We ran r2SCAN meta-GGA on tetragonal ScZn2In (P4/mmm) and found that its unscreened plasma energy of free electrons is 6.16 eV, its least unscreened plasma energy over polarisations is 5.90 eV, its lowest plasmon is 12.83 eV, its plasmonic quality −ε1/ε2 at 633 nm is 0.06, its sunlight absorbed by an opaque piece is 38 % and its daylight through a 10 nm film is 24 %. We ran r2SCAN meta-GGA on ScPdAuZn (F-43m) and found that its unscreened plasma energy of free electrons is 6.39 eV, its lowest plasmon is 11.69 eV, its plasmonic quality −ε1/ε2 at 633 nm is 2.4, its sunlight absorbed by an opaque piece is 29 %, its daylight through a 10 nm film is 60 % and its mean interband ε2 from 800 to 2500 nm is 40. When tetragonal La2Pt4AuSn3 (P-4m2) is calculated with r2SCAN meta-GGA, the unscreened plasma energy of free electrons is 4.14 eV, the least unscreened plasma energy over polarisations is 2.50 eV, the lowest plasmon is 11.80 eV, the plasmonic quality −ε1/ε2 at 633 nm is 0.03, the sunlight absorbed by an opaque piece is 43 % and the daylight through a 10 nm film is 32 %. We ran r²SCAN+rVV10 on Sn4Bi2P (R-3m) and found that its unscreened plasma energy of free electrons is 5.11 eV, its least unscreened plasma energy over polarisations is 3.86 eV, its lowest plasmon is 14.46 eV, its plasmonic quality −ε1/ε2 at 633 nm is 1.4, its sunlight absorbed by an opaque piece is 17 % and its daylight through a 10 nm film is 13 %. When monoclinic Sr2CaLaSe4 (P2/m) is calculated with r²SCAN+rVV10, the unscreened plasma energy of free electrons is 3.11 eV, the least unscreened plasma energy over polarisations is 2.91 eV, the lowest plasmon is 1.30 eV, the interband onset is 0.81 eV, the width of clear window above plasmon is 0.23 eV and the sunlight absorbed by an opaque piece is 73 %. When cubic CaCu3Co4O12 (Im-3) is calculated with r²SCAN+U, the unscreened plasma energy of free electrons is 1.38 eV, the sunlight absorbed by an opaque piece is 69 %, the daylight through a 10 nm film is 43 % and the mean interband ε2 from 800 to 2500 nm is 1.8. When SrAu10Bi (Pmmm) is calculated with r2SCAN meta-GGA, the unscreened plasma energy of free electrons is 4.24 eV, the least unscreened plasma energy over polarisations is 3.63 eV, the plasmonic quality −ε1/ε2 at 633 nm is 0.59, the sunlight absorbed by an opaque piece is 36 %, the daylight through a 10 nm film is 33 % and the width of hyperbolic range is 0.00 eV. We ran r2SCAN meta-GGA on monoclinic LaNi8P2 (C2/m) and found that its unscreened plasma energy of free electrons is 3.11 eV, its least unscreened plasma energy over polarisations is 2.50 eV, its lowest plasmon is 15.89 eV, its plasmonic quality −ε1/ε2 at 633 nm is 0.27, its sunlight absorbed by an opaque piece is 39 % and its daylight through a 10 nm film is 25 %. We ran r2SCAN meta-GGA on Pd9InSb2 (P4/mmm) and found that its unscreened plasma energy of free electrons is 2.89 eV, its least unscreened plasma energy over polarisations is 2.24 eV, its plasmonic quality −ε1/ε2 at 633 nm is 0.25, its sunlight absorbed by an opaque piece is 36 %, its daylight through a 10 nm film is 16 % and its width of hyperbolic range is 0.00 eV. When tetragonal BaMg2PtGa (P4/mmm) is calculated with r2SCAN meta-GGA, the unscreened plasma energy of free electrons is 2.54 eV, the lowest plasmon is 10.49 eV, the sunlight absorbed by an opaque piece is 54 %, the daylight through a 10 nm film is 24 %, the width of hyperbolic range is 0.00 eV and the mean interband ε2 from 800 to 2500 nm is 14. When trigonal SnSbAs (P3m1) is calculated with r²SCAN+rVV10, the unscreened plasma energy of free electrons is 9.90 eV, the lowest plasmon is 5.56 eV, the plasmonic quality −ε1/ε2 at 633 nm is 2.6, the sunlight absorbed by an opaque piece is 10 %, the daylight through a 10 nm film is 16 % and the width of hyperbolic range is 0.00 eV. We ran r2SCAN meta-GGA on tetragonal Sr2Zn4GaAl3 (P-4m2) and found that its unscreened plasma energy of free electrons is 5.92 eV, its least unscreened plasma energy over polarisations is 5.61 eV, its lowest plasmon is 12.21 eV, its plasmonic quality −ε1/ε2 at 633 nm is 0.16, its sunlight absorbed by an opaque piece is 36 % and its daylight through a 10 nm film is 25 %. When La3SnN2 (Pmmn) is calculated with r²SCAN+rVV10, the unscreened plasma energy of free electrons is 2.35 eV, the least unscreened plasma energy over polarisations is 1.04 eV, the lowest plasmon is 12.18 eV, the sunlight absorbed by an opaque piece is 63 %, the daylight through a 10 nm film is 37 % and the width of hyperbolic range is 0.28 eV. When monoclinic SrPd3P2 (C2/m) is calculated with r2SCAN meta-GGA, the unscreened plasma energy of free electrons is 3.23 eV, the least unscreened plasma energy over polarisations is 2.82 eV, the lowest plasmon is 15.24 eV, the plasmonic quality −ε1/ε2 at 633 nm is 0.52, the sunlight absorbed by an opaque piece is 43 % and the daylight through a 10 nm film is 46 %. When monoclinic Sc5ZrSb6 (C2/m) is calculated with r²SCAN+rVV10, the unscreened plasma energy of free electrons is 3.28 eV, the least unscreened plasma energy over polarisations is 3.21 eV, the lowest plasmon is 15.88 eV, the sunlight absorbed by an opaque piece is 56 %, the daylight through a 10 nm film is 28 % and the width of hyperbolic range is 0.00 eV. We ran r2SCAN meta-GGA on La2Cu3AgGe4 (P-4m2) and found that its unscreened plasma energy of free electrons is 4.19 eV, its least unscreened plasma energy over polarisations is 3.49 eV, its lowest plasmon is 14.24 eV, its sunlight absorbed by an opaque piece is 42 %, its daylight through a 10 nm film is 25 % and its width of hyperbolic range is 0.00 eV. We ran r2SCAN meta-GGA on tetragonal Ta3RhPt2 (P4/mmm) and found that its unscreened plasma energy of free electrons is 6.18 eV, its least unscreened plasma energy over polarisations is 5.16 eV, its lowest plasmon is 14.40 eV, its plasmonic quality −ε1/ε2 at 633 nm is 0.07, its sunlight absorbed by an opaque piece is 37 % and its daylight through a 10 nm film is 15 %. We ran r2SCAN meta-GGA on hexagonal ScTa2B6 (P6/mmm) and found that its unscreened plasma energy of free electrons is 6.51 eV, its least unscreened plasma energy over polarisations is 6.42 eV, its lowest plasmon is 22.81 eV, its plasmonic quality −ε1/ε2 at 633 nm is 0.07, its sunlight absorbed by an opaque piece is 38 % and its daylight through a 10 nm film is 27 %. We ran r2SCAN meta-GGA on Ag2Zn4Al3 (P3m1) and found that its unscreened plasma energy of free electrons is 7.23 eV, its least unscreened plasma energy over polarisations is 6.94 eV, its lowest plasmon is 12.48 eV, its plasmonic quality −ε1/ε2 at 633 nm is 2.1, its sunlight absorbed by an opaque piece is 12 % and its daylight through a 10 nm film is 13 %. When monoclinic Sr2PdBi2 (C2/m) is calculated with r²SCAN+rVV10, the unscreened plasma energy of free electrons is 2.63 eV, the least unscreened plasma energy over polarisations is 2.02 eV, the lowest plasmon is 10.76 eV, the sunlight absorbed by an opaque piece is 57 %, the daylight through a 10 nm film is 37 % and the width of hyperbolic range is 0.00 eV. When orthorhombic molybdenum iron boride (Immm) is calculated with r2SCAN meta-GGA, the unscreened plasma energy of free electrons is 3.34 eV, the plasmonic quality −ε1/ε2 at 633 nm is 0.03, the sunlight absorbed by an opaque piece is 40 %, the daylight through a 10 nm film is 19 % and the mean interband ε2 from 800 to 2500 nm is 48. When tetragonal SrNbIr2Al (I-4m2) is calculated with r2SCAN meta-GGA, the unscreened plasma energy of free electrons is 3.17 eV, the least unscreened plasma energy over polarisations is 3.08 eV, the lowest plasmon is 14.73 eV, the sunlight absorbed by an opaque piece is 49 %, the daylight through a 10 nm film is 24 % and the width of hyperbolic range is 0.00 eV. We ran r2SCAN meta-GGA on cubic Ba2PdScO6 (Fm-3m) and found that its unscreened plasma energy of free electrons is 1.49 eV, its sunlight absorbed by an opaque piece is 80 %, its daylight through a 10 nm film is 73 % and its mean interband ε2 from 800 to 2500 nm is 1.8. When orthorhombic Pt6Cu5Si (Cmmm) is calculated with r2SCAN meta-GGA, the unscreened plasma energy of free electrons is 5.85 eV, the least unscreened plasma energy over polarisations is 5.21 eV, the plasmonic quality −ε1/ε2 at 633 nm is 0.23, the sunlight absorbed by an opaque piece is 35 %, the daylight through a 10 nm film is 24 % and the width of hyperbolic range is 0.00 eV.